Simulation summary

Ge2SeSnTe2(11-20) slab (P3m1), 6.3 Å film | PBE | conduction band minimum below the vacuum level 4.01 eV